With r2SCAN meta-GGA, we obtain for ScK2SbTe3S [Pm, No. 6] a low-frequency dielectric constant of 21.1.

With r2SCAN+D3(BJ), we obtain for YLa2Cl3 [C2/m, No. 12] a heat of formation of -1.76 eV/atom.

With GGA-PBEsol, we obtain for Al4CdRhY2 [Amm2, No. 38] a heat of formation of -0.58 eV/atom.

With GGA-PBEsol, we obtain for Ru3Nb2Sc [P4/mmm, No. 123] (using the YNb2Ru3 cell parameters) a ρλ along the c-axis of 9.352 10⁻¹⁶ Ω m².

Calculations on Hg7S2Se3Te2 [R3m, No. 160] with r2SCAN meta-GGA yield a heat of formation of -0.21 eV/atom.

Calculations on PbY4Ge7 [Cm, No. 8] with MACE-MPA-0 (machine-learned potential) yield an average volume per atom of 22.9 Å³/atom.

With PET-OMat-S (machine-learned potential), we obtain for Al2SrC2 [P-3m1, No. 164] (+2.4% (0001) biaxial strain) an average volume per atom of 14.9 Å³/atom.

With GGA-PBEsol, we obtain for BeCd2Te3 [P3m1] (-2.4% biaxial strain in the (0001) plane) a softest optical mode frequency at q = 0 (negative if unstable) of 19.43 cm-1.

With r2SCAN meta-GGA, we obtain for ordered Hg0.5Cd0.5Se0.25Te0.75 [Fmm2, No. 42] (remark: without LO-TO splitting) a top zone-centre optical mode of 172 cm-1.

With HSE06 hybrid DFT, we obtain for Sn3Rh3Zr3Li2Na [Imm2, No. 44] (pressurized to 6 GPa) an average volume per atom of 16.3 Å³/atom.

With r2SCAN meta-GGA, we obtain for Mg3SSe2 [Immm, No. 71] an average volume per atom of 19.4 Å³/atom.

With GGA-PBEsol, we obtain for Hf3C [Immm, No. 71] a softest optical mode frequency at q = 0 (negative if unstable) of 108.8 cm-1.

Calculations on cinnabar-type HgTe with HSE06 hybrid DFT yield a calculated E_gap of 1.36 eV. Experiment gives HgTe (F-43m) a band gap of 0.0 eV (300 K).

Calculations on NbV2CN2 [Amm2] (on the lattice of NbMo2CN2) with HSE06 hybrid DFT yield an average DOS within approximately ±0.2 eV of the Fermi level of 0.486 states/eV per atom.

Calculations on ordered Ba0.5Ca0.5AuZn [C2/m, No. 12] with PET-MAD-S 1.6 (machine-learned potential) yield an average volume per atom of 24.6 Å³/atom.

Calculations on cubic TiS2 (-2.25% biaxial (110) strain at constant perpendicular cell length) with GFN1-xTB (tight binding) (remark: without LO-TO splitting) yield a top zone-centre optical mode of 348 cm-1.